Simulation summary

Formula & System & Method & Remark & Result \\
\hline
amorphous HfO$_{2}$ surface at a coverage of 6.7 OH per nm² & C atom (in a molecule with no bond to the surface; bonded to H and 2 C; one of 2 alike) of intact adsorbed thiophene, coverage 0.84 per nm² & r2SCAN ΔSCF on r2SCAN+rVV10 geometries & its lab check passed, but had no case like this; one small patch, and a learned potential made the glass & C 1s binding energy (referenced to the vacuum level of the adsorbate-free surface, calibrated to one measured line) 289.45 eV \\
hydroxyl-terminated alpha-Al$_{2}$O$_{3}$(0001) with 5.1 terminal and 5.1 bridging OH groups per square nanometer & C atom (bonded to 2 C and N) of intact adsorbed aniline, coverage 0.73 per nm² & PBEsol ΔSCF on r2SCAN+rVV10 geometries & at best metastable, as a reacted form is lower; a bond of the surface opens & C 1s binding energy (referenced to the vacuum level of the adsorbate-free surface, calibrated to one measured line) 292.19 eV \\
bare NiSi(010), in the setting Pnma, whose b is the shortest axis & C atom (in C6H7; bonded to H and 2 C, and to Ni of the surface; one of 3 alike) of reacted Pt(MeCp)Me3 (split into C2H6Pt (on Ni and Si), C6H7 (on Ni and Si) and CH3 (on Si)), coverage 0.89 per nm² & RPBE ΔSCF on r2SCAN+rVV10 geometries & its lab check passed, but had no case like this; the thin slab distorts; the surface is metastable, as it has a lower form; other products may be lower & BE(C 1s) relative to the Fermi edge with single-line experimental calibration 284.30 eV \\
Ru(0001) with 1 ML of H in fcc sites & C atom (in C8H23N2Si; bonded to 3 H and C; 3.9 Å above the adsorbate-free surface's top heavy atom; one of 2 alike) of reacted SiH2(NEt2)2 (turned into C8H23N2Si (with H from the slab, on Ru)), coverage 0.63 per nm² & PBEsol ΔSCF on r2SCAN+rVV10 geometries & its lab check passed, but had no case like this; other products may be lower; the hole is probably overscreened in this small cell & BE(C 1s) relative to the Fermi edge with single-line experimental calibration 284.87 eV \\
Si0.5Ge0.5(100)-(2×1), with one Cl on each dimer atom & C atom (in C6H16NSi; bonded to H, N and 2 C; one of 2 alike) of reacted SiH3(NiPr2) (split into C6H16ClNSi (with Cl from the slab, with no bond to the surface) and H (on Ge)), coverage 0.82 per nm² & r2SCAN ΔSCF on r2SCAN+rVV10 geometries & its lab check passed, but had no case like this; one random arrangement of the alloy; other products may be lower & C 1s binding energy (referenced to the vacuum level of the adsorbate-free surface, calibrated to one measured line) 290.97 eV \\
pristine platinum (111) substrate & C atom (in C4H10AlO; bonded to 3 H and C; one of 2 alike) of the adsorbed product of the step AlMe2(OiPr) → AlMe(OiPr)* + Me*, coverage 0.94 per nm² & PBEsol ΔSCF on r2SCAN+rVV10 geometries & its lab check passed, but had no case like this; the program warned about the relaxation's electronic state; the product may have lower forms & BE(C 1s) relative to the Fermi edge with single-line experimental calibration 283.92 eV \\
clean anatase TiO$_{2}$(101) surface & C atom (bonded to H and 2 C, and to Ti of the surface; one of 2 alike) of intact adsorbed MgCp2, coverage 0.86 per nm² & r2SCAN ΔSCF on r2SCAN+rVV10 geometries & its lab check passed, but had no case like this; partly dissociated, with a bond stretched by over 18% & C 1s binding energy (referenced to the vacuum level of the adsorbate-free surface, calibrated to one measured line) 288.64 eV \\
OH-terminated m-ZrO$_{2}$($\bar{1}$11) (4.5 bridging OH nm⁻²) & C atom (bonded to H, O and C, and to O of the surface) of intact adsorbed benzaldehyde, coverage 0.75 per nm² & r2SCAN ΔSCF on r2SCAN+rVV10 geometries & its lab check passed, but had no case like this; a bond of the surface opens & C 1s binding energy (referenced to the vacuum level of the adsorbate-free surface, calibrated to one measured line) 292.58 eV \\